Computed values

DFT-r2SCAN predicts that BaCoSi2 (Pmmn) has an elastic shear modulus of 33 GPa and a modulus of elasticity in tension of 86 GPa.
DFT (LDA) gives LuCo2 intermetallic (Fd-3m) an elastic shear modulus of 72 GPa and a modulus of elasticity in tension of 191 GPa.
DFT-r2SCAN gives barium monoferrite (BaFe2S4) (I4/m) an elastic shear modulus of 17 GPa and a modulus of elasticity in tension of 42 GPa.
Experimentally, BaO (rock salt, Fm-3m) has a shear modulus of 35.55 GPa (single crystal, 298 K, Hill average from single-crystal constants, ultrasonic pulse). r2SCAN+rVV10 predicts that B8 BaO has an elastic shear modulus of 31 GPa and a modulus of elasticity in tension of 82 GPa.
DFT-r2SCAN gives the lithium scandium sulfide Li3Sc5S8 (R-3m) an elastic shear modulus of 52.9 GPa and a modulus of elasticity in tension of 128 GPa.
In experiments on Mo3Si (Pm-3n), the Young's modulus is 304.11 GPa. DFT-r2SCAN gives A15 Mo3Si an elastic shear modulus of 140 GPa and a modulus of elasticity in tension of 357 GPa.
DFT-r2SCAN predicts that the iron cobalt boride FeCoB2 (Pmn2_1) has an elastic shear modulus of 146 GPa and a modulus of elasticity in tension of 370 GPa.
DFT-r2SCAN predicts that Pr2C2Te (C2/c) has an elastic shear modulus of 19 GPa and a modulus of elasticity in tension of 52 GPa.
r2SCAN+rVV10 predicts that the rhodium zinc arsenide Rh4Zn3As (P4/mmm) has an elastic shear modulus of 81 GPa and a modulus of elasticity in tension of 215.4 GPa.
DFT-r2SCAN gives ordered MgGe0.5Si0.5N2 (I-42m) an elastic shear modulus of 96 GPa and a modulus of elasticity in tension of 246 GPa.
DFT-r2SCAN gives the strontium nickel niobium oxide Sr2NiNbO6 (I4/m) an elastic shear modulus of 67 GPa and a modulus of elasticity in tension of 177 GPa.
DFT-r2SCAN predicts that cubic ScN has an elastic shear modulus of 168.9 GPa and a modulus of elasticity in tension of 401 GPa.
DFT-r2SCAN gives the sodium manganese oxide Na4Mn2O5 (Fddd) an elastic shear modulus of 58 GPa and a modulus of elasticity in tension of 144 GPa.
DFT-r2SCAN gives the zinc molybdenum nitride ZnMoN2 (P6_3mc) an elastic shear modulus of 112 GPa and a modulus of elasticity in tension of 294 GPa.
DFT-r2SCAN gives Y2SiTe (I4_1/amd) an elastic shear modulus of 42 GPa and a modulus of elasticity in tension of 104 GPa.
r2SCAN+rVV10 gives the barium gallium oxide Ba4Ga2O7 (P2_1/c) an elastic shear modulus of 32 GPa and a modulus of elasticity in tension of 84 GPa.